Task: estimate the r2SCAN result for Ni(Si) in 4H-SiC (4H polytype, hexagonal (h) Si site, charge -2, 2 unpaired electrons).
Answer: off-centre shift of nickel relative to the lattice site 0.05 Å